Crystal; Space group; Case; Functional; Remark; Result
Sr2CuZn2P3; P63/mmc; negative charge carriers (e⁻); HSE06 + SOC; -; "thermoelectric power at 600 K and a carrier density of 1e+18 cm⁻³ -640 μV K⁻¹; thermoelectric power at 600 K and a carrier density of 1e+19 cm⁻³ -444 μV K⁻¹; thermoelectric power at 600 K and a carrier density of 1e+20 cm⁻³ -256 μV K⁻¹; thermoelectric power at 600 K and a carrier density of 1e+21 cm⁻³ -107 μV K⁻¹"
Ho(TeO3)Cl; Pnma; -; r²SCAN; -; "lattice vibrational free energy at 50 K 53 meV/atom; lattice vibrational free energy at 100 K 50 meV/atom; lattice vibrational free energy at 200 K 33 meV/atom; lattice vibrational free energy at 298 K 9 meV/atom; lattice vibrational free energy at 600 K -106 meV/atom; lattice vibrational free energy at 1000 K -314 meV/atom"
BaPtF; R-3m; electrons; HSE06 + SOC; -; "(PF/τ)_max (300 K) 2.5 ×10¹⁰ W/(m K² s); (PF/τ)_max (600 K) 11 ×10¹⁰ W/(m K² s); (PF/τ)_max (900 K) 25 ×10¹⁰ W/(m K² s)"
lanthanum chromite; Pnma; at 300 K; r2SCAN+U; -; "frequency at which the normalised accumulated lattice thermal conductivity reaches 50% 60 1/cm; frequency at which the normalised accumulated lattice thermal conductivity reaches 90% 272 1/cm"
MgInGaF6; P312; hole-type charge carriers; HSE06 + SOC; -; "(PF/τ)_max (300 K) 9.8 ×10¹⁰ W/(m K² s); (PF/τ)_max (600 K) 22 ×10¹⁰ W/(m K² s); (PF/τ)_max (900 K) 28 ×10¹⁰ W/(m K² s)"
ScIn3S6; R3; hole-type charge carriers; r2SCAN + SOC; -; "thermoelectric power at room temperature and a carrier density of 1e+18 cm⁻³ 646 μV K⁻¹; thermoelectric power at room temperature and a carrier density of 1e+19 cm⁻³ 449 μV K⁻¹; thermoelectric power at room temperature and a carrier density of 1e+20 cm⁻³ 258 μV K⁻¹; thermoelectric power at room temperature and a carrier density of 1e+21 cm⁻³ 107 μV K⁻¹"
zinc hexafluorotitanate; R-3; -; r²SCAN; -; "Fröhlich coupling constant α for holes 7.92; ⟨ħω_LO⟩ 60 meV"
In2SbP; I-42d; -; r2SCAN+rVV10; -; "one-dimensional rms displacement of In atoms at 0 K 0.042 Å; one-dimensional rms displacement of Sb atoms at 0 K 0.040 Å; one-dimensional rms displacement of P atoms at 0 K 0.050 Å"
CaGeVO5; C2/c; -; r2SCAN+U; has imaginary modes; "most imaginary phonon frequency -244 1/cm; maximum phonon wavenumber 885 1/cm"
Na2LiAlF6; P21/c; -; r²SCAN; -; static dielectric constant ε0 7
Ti2B3; Cmcm; -; r²SCAN; -; "one-dimensional rms displacement of Ti atoms at 0 K 0.035 Å; one-dimensional rms displacement of B atoms at 0 K 0.052 Å"
AlGeSe; R-3m; -; r2SCAN + SOC; The undoped crystal's own electrons and holes change the coefficient by 10 μV/K or more up to 10¹⁸ per cm³ at 900 K, and the second set's often at heavier doping and lower temperature too. Those values hang on the gap, and on giving electrons and holes the same relaxation time. r2SCAN usually makes a gap too narrow. HSE06 gives these bands a gap of 1.27 eV; "Seebeck coefficient S (undoped, DOS scattering, 600 K) 650 μV K⁻¹; Seebeck coefficient S (undoped, DOS scattering, 900 K) 418 μV K⁻¹"
Cs2AgNbSe4; Fddd; -; r2SCAN+rVV10; -; "nearest-neighbour bond length d(Nb–Se) 2.42 Å; nearest-neighbour bond length d(Ag–Se) 2.63 Å; nearest-neighbour bond length d(Cs–Se) 3.62 Å"
CuMg(SeO3)2; C2/m; -; r²SCAN; -; "Se rms displacement from equilibrium along a, ⟨u_a²⟩^(1/2), at 298 K 0.102 Å; rms vibrational amplitude of Se in the b direction at 298 K 0.082 Å; rms vibrational amplitude of selenium in the c direction at 298 K 0.089 Å; O rms displacement from equilibrium along a, ⟨u_a²⟩^(1/2), at 298 K 0.124 Å; rms vibrational amplitude of O in the b direction at 298 K 0.094 Å; rms vibrational amplitude of oxygen in the c direction at 298 K 0.104 Å"
B2 NdTl; -; -; r²SCAN; -; "unscreened plasma energy ħω_pl 3.5 eV; RMS Fermi speed 0.46 ×10⁶ m/s; D(EF) including both spins 0.67 per eV per atom; electron–phonon coupling constant λ 0.28; electron–phonon transport coupling constant λtr 0.42; λtr-weighted median phonon energy 6.4 meV"
CaCu3Sn4O12; Im-3; -; r²SCAN; -; "one-dimensional rms displacement of Ca atoms at 0 K 0.056 Å; one-dimensional rms displacement of Cu atoms at 0 K 0.039 Å; one-dimensional rms displacement of Sn atoms at 0 K 0.029 Å; one-dimensional rms displacement of O atoms at 0 K 0.056 Å"